rev-vdW-DF2 run on AlB2-type ZrB2 (space group P6/mmm) (remark: not checked against measurements) finished: enthalpy of formation at 298 K (harmonic approximation) = -1.052 eV per atom
ωB97X-D3(BJ) run on reactant complex of the gas-phase protolysis Cu(Me-amd) + N2H4 → Cu(NH2NH) + HMe-amd, singlet; HMe-amd: N,N'-dimethylacetamidine, Me-amd: N,N'-dimethylacetamidinate finished: H-N internuclear distance for the bond formed in going from reactants to products = 2.16 Å, MBO of the H–N bond that forms in the reaction = 0.07
rev-vdW-DF2 on r2SCAN+rVV10 geometries run on OSG (SiCOH) with one methyl group per three Si atoms (modeled as Si₃₀C₁₀O₅₅H₃₀), one Ne atom, lowest-energy solute site in one amorphous cell, centred 2.41 Å from the nearest atom of the solute-free host, minimum solute–host separation r(Ne–H) = 2.53 Å (remark: not checked against measurements; the glass is a bond-switching model) finished: ΔE_sol (free gas → dissolved state, negative if exothermic) = -0.09 eV
r2SCAN run on an extra O atom in amorphous Ti37Al27C36, mean over cells, at the most stable site (remark: a most stable site has a host atom moved to another place, and a lower one may have been missed; a learned potential made the glass) finished: distance from O to the nearest host atom = 1.83 Å, coordination number of O = 3.3
r2SCAN on r2SCAN+rVV10 geometries run on organosilicate glass (SiCOH) with two methyl groups to three Si (modelled as Si27C18O45H54), reaction Si-CH3 + H2S → Si-SH + CH4 of one molecule with one Si-CH3 bond, at one 1.85 Å bond picked as typical, with the attacked Si bonded to 3 O and 1 C, and the leaving C to 3 H and 1 Si at angles of 108°, 112° and 113° to the bond (remark: the same calculation in r2SCAN+rVV10 missed its lab check on reaction energies; the glass is a bond-switching model) finished: E_products − E_reactants (free molecule and empty glass as reactants, byproduct removed to the gas phase) = -0.63 eV
transition-state theory on optB88-vdW//r2SCAN+rVV10 run on clean TiN (100) facet, reaction [C4H9O3P]H* + Ru(EtCp)2 → [C4H9O3P]Ru(EtCp)* + EtCpH (Ru(EtCp)2 = bis(ethylcyclopentadienyl)ruthenium) at a full inhibitor layer of butylphosphonic acid (bound by BuPO3H2 → PC4H10O3* + ½ H2; 5.6 per nm²), at a gas pressure of 10 Pa, in a 1.78 nm² simulation cell (remark: not checked against measurements; from a constrained structure, not a true saddle; with estimated vibrations) finished: decadic logarithm of the reaction probability per incident molecule at 250 °C = -88.7
ωB97M-V//ωB97X-D3(BJ) run on the gas-phase dissociative ionization e⁻ + AlMe2 → AlMe⁺ + CH3 + 2 e⁻ (remark: not checked against measurements) finished: reaction threshold energy from thermochemistry at 0 K = 9.50 eV
r2SCAN+rVV10//rev-vdW-DF2 run on CN adlayer on the Si-terminated RhSi(011) surface (MnP-type structure, axes b < a < c), surface cell area 1.58 nm² (remark: not checked against measurements; the surface itself rearranges) finished: ΔEf per adsorbate at θ = 7.6 nm⁻² (ref. CH₄(g), NH₃(g), H₂(g)) = 2.98 eV, ΔEf per adsorbate at θ = 10.7 nm⁻² (ref. CH₄(g), NH₃(g), H₂(g)) = 3.27 eV
r2SCAN ΔSCF run on amorphous form of InGaZnO₄, O atom (neighbours Ga at 1.90 Å (which has 4 O), Zn at 2.05 Å (4 O), In at 2.16 Å (5 O), In at 2.30 Å (6 O)), no defects, quench #3 (remark: not checked against measurements; a learned potential made the glass) finished: O 1s XPS binding energy shift vs. the mean over O atoms in the defect-free film = 0.28 eV
HSE06 run on tetragonal ZrO₂:Ga,V (P42/nmc, 6.25% Ga and 6.25% V relative to all cations), stress-free, Zr₂₈Ga₂V₂O₆₄ SQS supercell, one configuration (remark: the same calculation in r2SCAN+rVV10 missed its lab check; the tetragonal cell is distorted, and is tetragonal only on average) finished: one third of the trace of the static dielectric tensor at fixed strain = 33.2, minimum principal value of the static relative permittivity tensor at fixed strain = 20.2, intermediate principal static κ at fixed strain = 36.6, largest principal low-frequency dielectric constant, clamped (fixed strain) = 42.8
scalar-relativistic Hartree-Fock run on an isolated pair of neutral Cu and Nb atoms, lowest electronic state found, head-on collision, by centre-of-mass energy (remark: not checked against measurements) finished: turning-point distance for a collision energy of 3000 eV = 0.4258 Å
scalar-relativistic r2SCAN run on pair of neutral Ge and Sr atoms in vacuum, lowest unrestricted SCF solution located finished: number of spin-up minus spin-down electrons with the atoms 1.3 Å apart = 0.00, number of spin-up minus spin-down electrons with the atoms 1.4 Å apart = 0.00, number of spin-up minus spin-down electrons with the atoms 1.5 Å apart = 0.00, number of spin-up minus spin-down electrons with the atoms 1.6 Å apart = 0.00, number of spin-up minus spin-down electrons with the atoms 1.8 Å apart = 0.00, number of spin-up minus spin-down electrons with the atoms 2 Å apart = 0.00
r2SCAN+rVV10 run on layered hexagonal phase of Al₀.₇₅Sc₀.₂₅N with a boron cation fraction of 8.33%, constrained to stay flat, in-plane lattice fixed to that of wurtzite (0001) at +1% biaxial strain, one Al₃₂Sc₁₂B₄N₄₈ special quasirandom structure finished: cell volume normalised by the number of cation sites = 20.44 Å3, ratio of lattice constants c/a = 1.390, average in-plane normal stress, (σ1 + σ2)/2, tension positive = -9.4 GPa
PBEsol ΔSCF on r2SCAN+rVV10 geometries run on pristine Ru(0001), surface Ru atom (bonded to 9 Ru, and to O of the adsorbate; level with the adsorbate-free surface's top heavy atom) beside reacted WOCl4 (split into Cl3OW (on Ru) and Cl (on Ru)), surface coverage 0.99 nm⁻² (remark: its lab check passed, but had no case like this; other products may be lower) finished: Fermi-referenced Ru 3d5/2 XPS binding energy calibrated to a single measured peak = 279.94 eV, Ru 3d5/2 relative binding energy (substrate line set to zero) = -0.05 eV
PBEsol on HSE06 geometries run on zinc-blende GaP (space group F-43m), vacancy of P, charge 0, spin 1/2, about Cs symmetry, nucleus: P with 4 Ga at 2.35 to 2.37 Å, 2.36 Å from the atom with the most spin, mean of 2 alike (remark: this charge is never the stable one) finished: net spin within the atom's Voronoi cell = 0.033 electrons
r2SCAN+rVV10 run on silicon-doped tetragonal ZrO₂ (P42/nmc) at 6.25% cation substitution, dopants stacked in consecutive adjacent cation planes normal to the polar structure's b axis, fully relaxed Zr₃₀Si₂O₆₄ supercell (remark: not checked against measurements) finished: VRH bulk modulus = 203 GPa, shear modulus (Voigt–Reuss–Hill average) = 70 GPa